Computed values

An O atom (bonded to 2 Ga and 2 Zn; to 2 Ga and 1 Zn without the defect; 2.56 Å from the defect) at an O vacancy holding one H (charge +1; as H on metal; the missing O was bonded to 1 In and 2 Ga; nearest metals Ga at 1.8 Å, Ga at 2.0 Å, In at 2.5 Å, In at 3.2 Å and Zn at 3.2 Å) in amorphous InGaZnO4 generated with a cooling rate of 270 K/ps was studied in r2SCAN (remark: not checked against measurements; a learned potential made the glass; includes a lasting rearrangement of the glass; without the cell's charged background, about 0.2 eV higher per unit of positive charge; with the core hole its sign may differ), where its O 1s binding energy shift in the initial-state approximation, relative to the O mean in the pristine film equals 0.14 eV and its O 1s binding energy shift without final-state effects, relative to the same atom in the absence of the defect equals 0.55 eV.